Computed values

## W2Rh9Zn (P4/mmm)
SOGGA results
density of states N(E) averaged over approximately E_F ± 0.4 eV: 0.779 states/eV per atom

## CaPdPtGe2 (I-4m2), Co on the Pd site (Co_Pd), 1 in 5
HSEsol results
density of states N(E) averaged over approximately E_F ± 0.4 eV: 0.374 states/eV per atom
spin polarization P close to the Fermi level: 2.51 %
total spin magnetic moment of the cell: 1.875 Bohr magnetons
maximum spin magnetic moment on a single atom: 1.832 Bohr magnetons

## Zr4WZn3 (P4/mmm), Ag substituting for Zn (next to 1 W, 5 Zn and 8 Zr), 1 in 12
optPBE-vdW results
density of states N(E) averaged over approximately E_F ± 0.4 eV: 0.756 states/eV per atom

## CaPtP (P213)
BLYP results
remark: doubtful: the average over energy may be far from the value at the Fermi level itself, and can even change the other way
density of states N(E) averaged over approximately E_F ± 0.4 eV: 0.328 states/eV per atom

## InAl5N5P (Cm), neutral N-site vacancy (V_N) (site 4 of 5), 36-atom cell
DFT-PBEsol results
density of states N(E) averaged over approximately E_F ± 0.4 eV: 0.104 states/eV per atom

## Nb5Te4 (I4/m)
DFT-PBEsol results
density of states N(E) averaged over approximately E_F ± 0.4 eV: 0.615 states/eV per atom

## In4N3P (P3m1)
DFT (LDA) results
density of states N(E) averaged over approximately E_F ± 0.4 eV: 0.084 states/eV per atom

## BaPt4In (F-43m), Cs substituting for Ba, 1 in 4
mBEEF results
density of states N(E) averaged over approximately E_F ± 0.4 eV: 0.414 states/eV per atom

## Zr2TiAl3 (P63/mmc)
DFT-HSE06 results
density of states N(E) averaged over approximately E_F ± 0.4 eV: 0.644 states/eV per atom

## Ba2PtSi (R3m), neutral Pt-on-Si antisite defect (Pt_Si), 28-atom cell
DFT-PBEsol results
density of states N(E) averaged over approximately E_F ± 0.4 eV: 0.811 states/eV per atom

## TaNbMo2S8 (Pmm2), neutral S self-interstitial (S_i), 24-atom cell
HSE12 results
density of states N(E) averaged over approximately E_F ± 0.4 eV: 0.099 states/eV per atom

## Ca2RhAl3 (R-3m)
DFT-r2SCAN results
density of states N(E) averaged over approximately E_F ± 0.4 eV: 0.473 states/eV per atom

## WC-type ZrTe, Hf on the Zr site (Hf_Zr), 1 in 18
DFT-PBEsol results
density of states N(E) averaged over approximately E_F ± 0.4 eV: 0.245 states/eV per atom

## Pd2F5 (P-1)
DFT-r2SCAN results
density of states N(E) averaged over approximately E_F ± 0.4 eV: 0.455 states/eV per atom

## Sc2CuSe4 (I41/amd)
DFT-HSE06 results
density of states N(E) averaged over approximately E_F ± 0.4 eV: 0.352 states/eV per atom

## WMo9Ge4Si2 (P1), Sn on the Si site (Sn_Si) (next to 10 Mo), 1 in 4
v2-sregTM results
density of states N(E) averaged over approximately E_F ± 0.4 eV: 0.652 states/eV per atom

## Ru2Ni5Ge2Si2 (P3m1)
DFT-PBEsol results
density of states N(E) averaged over approximately E_F ± 0.4 eV: 0.595 states/eV per atom

## Mo2VSe6 (Cm)
r2SCAN+rVV10 results
density of states N(E) averaged over approximately E_F ± 0.4 eV: 0.242 states/eV per atom
spin polarization P close to the Fermi level: -23.53 %
maximum spin magnetic moment on a single atom: 0.817 Bohr magnetons

## MoSi2-type Ti2Pd (I4/mmm), Ru substituting for Ti, 1 in 18
DFT (LDA) results
density of states N(E) averaged over approximately E_F ± 0.4 eV: 0.897 states/eV per atom

## Ti5MnIr6 (Immm), Pd on the Ir site (Pd_Ir) (13-fold site), 1 in 12
DFT-PBEsol results
density of states N(E) averaged over approximately E_F ± 0.4 eV: 0.631 states/eV per atom
spin polarization P close to the Fermi level: -4.27 %
total spin magnetic moment of the cell: 2.754 Bohr magnetons
maximum spin magnetic moment on a single atom: 2.182 Bohr magnetons

## Fe4InAl3 (Pmmm)
DFT-PBEsol results
density of states N(E) averaged over approximately E_F ± 0.4 eV: 1.160 states/eV per atom
spin polarization P close to the Fermi level: -60.63 %
maximum spin magnetic moment on a single atom: 0.809 Bohr magnetons

## rock-salt InP (Fm-3m), Ni on the In site (Ni_In), 1 in 16
N12 results
density of states N(E) averaged over approximately E_F ± 0.4 eV: 0.422 states/eV per atom

## Mg4Rh3Ni (R-3m), neutral Rh-on-Ni antisite defect (Rh_Ni), 32-atom cell
DFT-PBEsol results
density of states N(E) averaged over approximately E_F ± 0.4 eV: 0.679 states/eV per atom

## Mg7Au (Fm-3m)
DFT (LDA) results
remark: doubtful
density of states N(E) averaged over approximately E_F ± 0.4 eV: 0.489 states/eV per atom

## Co2AgAl2 (R3m), Pb substituting for Al (next to 3 Ag, 6 Al and 3 Co), 1 in 14
r2SCAN+rVV10 results
density of states N(E) averaged over approximately E_F ± 0.4 eV: 0.558 states/eV per atom
spin polarization P close to the Fermi level: -41.98 %
total spin magnetic moment of the cell: 18.25 Bohr magnetons
maximum spin magnetic moment on a single atom: 2.022 Bohr magnetons

## Zr2Ti2Cr3N7 (R3m)
DFT (LDA) results
density of states N(E) averaged over approximately E_F ± 0.4 eV: 0.537 states/eV per atom
spin polarization P close to the Fermi level: 21.14 %
maximum spin magnetic moment on a single atom: 1.898 Bohr magnetons

## RuIn2BiO8 (Cmmm), neutral In-site vacancy (V_In), 24-atom cell
r2SCAN+D3(BJ) results
density of states N(E) averaged over approximately E_F ± 0.4 eV: 0.222 states/eV per atom
spin polarization P close to the Fermi level: -7.42 %
total spin magnetic moment of the cell: 0.962 Bohr magnetons
maximum spin magnetic moment on a single atom: 0.353 Bohr magnetons

## TaW5Mo6 (Immm), neutral Mo-on-W antisite defect (Mo_W) (site 2 of 3), 24-atom cell
DFT-PBEsol results
density of states N(E) averaged over approximately E_F ± 0.4 eV: 0.501 states/eV per atom

## Zr10Ta2AsN11 (P1)
DFT-HSE06 results
density of states N(E) averaged over approximately E_F ± 0.4 eV: 0.275 states/eV per atom

## Sr4Zn3Ga (Pmm2)
rev-vdW-DF2 results
density of states N(E) averaged over approximately E_F ± 0.4 eV: 0.811 states/eV per atom

## Hf2GaN (R3m), neutral Ga-on-Hf antisite defect (Ga_Hf) (site 1 of 2), 28-atom cell
r2SCAN+SOC results
density of states N(E) averaged over approximately E_F ± 0.4 eV: 0.326 states/eV per atom

## cubic ZrN
WC results
density of states N(E) averaged over approximately E_F ± 0.4 eV: 0.331 states/eV per atom